First-principles data

Hf3S3Te2Se (space group P31m) by PBE+D3(BJ) => cell length a 6.431 Å, c-axis length 6.181 Å, ρ 7.244 g cm⁻³, nearest-neighbor distance averaged over all atoms 2.622 Å, average spacing between neighboring layers 6.181 Å
PdPtSe₂S₂ (space group P1̄) by r2SCAN => hole conductivity effective mass (directional harmonic mean) 0.707 m₀
Al2GeSiO7 (space group Cm), (010) surface, 3.9 Å film by SevenNet-0+D3(BJ) (machine-learned potential) => surface energy σ 2.3 J m-2
perovskite KMgF₃ (space group Pm3̄m), neutral vacant Mg site (Va(Mg)), 40-atom cell by PBE => net μ_spin per cell 1.98 μB, largest local spin magnetic moment μ_spin 0.159 μB
θ-Al₂O₃(100) (space group C2/m), 11.6 Å film by PBEsol => electron affinity χ 2.8 eV; vs experiment: Al2O3 (phase not stated): electron affinity 1.92 eV
CsKLiLaCl₆ (space group I4̄m2) by optB88-vdW (remark: doubtful: it includes the strain energy of another functional's geometry) => formation energy referenced to the Fm3̄m phases of Cs₂LiLaCl₆ and K₂LiLaCl₆ 1.649 meV per atom
CoCu(100) (space group C2/m), 20.6 Å film by PBE => work function 4.9 eV
TiSiO4 (space group Pmn21) by rigid-ion Morse (force field) => lowest zone-center optical phonon frequency (negative if imaginary) -31.71 cm^-1
Bi₂Te₃, Zn substitutional on Bi (Zn(Bi)) in a sheet, 12.5% Zn by HSEsol (remark: doubtful) => work function 5.9 eV
vacancy-ordered double perovskite Rb₂SnBr₆(111) (space group Fm3̄m), 12.3 Å film by WC => calculated Eg 1.4 eV
SnGe (space group Pmma), neutral Ge vacancy, 32-atom cell by PBE => average DOS within approximately ±0.4 eV of the Fermi level 0.312 states/eV per atom
Hf₂ZrCN₂ (space group P3̄m1) by PET-OMat-S (machine-learned potential) => lowest zone-center optical phonon frequency (negative if imaginary) 109.9 cm^-1
LiGaCl₄ (space group C2/m), 2D form, 1 layer by PET-OMAD-S+D3(BJ) (machine-learned potential) => cleaving energy 0.3 J m-2
L12 LaPd₃(111), 4.8 Å film by PBEsol => average DOS within approximately ±0.2 eV of the Fermi level 0.343 states/eV per atom
HfSiC₂ (space group P3m1) by PBEsol => me* 0.34 m₀
WC-type NbN (space group P6̄m2), neutral B interstitial defect (Bᵢ), 36-atom cell, Nb-rich by r2SCAN (remark: doubtful: it includes the strain energy of another functional's geometry) => formation enthalpy 4.5 eV
ordered MgTe₀.₂₅Se₀.₇₅ (space group P4̄3m), Cl substitutional on Se (Cl(Se)), 1 in 12 by PBEsol => ΔE_sub 0.9 eV
ordered SrAl₀.₂₅In₀.₇₅Sn (space group P3m1) by HSE06 => calculated Eg 0.0 eV
anatase-type ZrO₂(110), 5.6 Å film by PBE (remark: doubtful: it includes the strain energy of another functional's geometry) => surface energy σ 1.4 J m-2; vs experiment: ZrO2 (monoclinic, P21/c): mean surface energy 2.9 J/m² (surface enthalpy, hydrated surface, averaged over facets, calorimetry on nanoparticles)
NbSiC2 (space group R3m), (11-20) surface, 8.0 Å film by PBEsol => work function 4.0 eV
SnGe2 (space group P-3m1), (10-11) surface, 7.0 Å film, hydrogen-capped by AM05 => work function 4.1 eV
SnF₄ (space group I4/mmm), 2D form, 1 layer by LDA (remark: doubtful: it includes the strain energy of another functional's geometry) => formation energy per atom -2.5 eV atom⁻¹
Li₂AgAl (space group F4̄3m), Pb substitutional on Al (Pb(Al)), 1 in 8 by PW91 => average DOS within approximately ±0.4 eV of the Fermi level 0.332 states/eV per atom
ordered InAs₀.₅Sb₀.₅ (space group Cm) by PBE => average DOS within approximately ±0.2 eV of the Fermi level 0.415 states/eV per atom